Computed values

Within DD-PBE0, Si self-diffusion along the Σ3 (112)[1-10] symmetric tilt grain boundary in diamond-cubic Si (charge 0) (remark: not checked against measurements) is found to have a Si vacancy migration energy along [1-10] of 1.06 eV, a Si vacancy migration energy along [11-1] of 1.48 eV, a Si self-interstitial migration energy along [1-10] of 0.39 eV and a Si self-interstitial migration energy along [11-1] of 1.35 eV.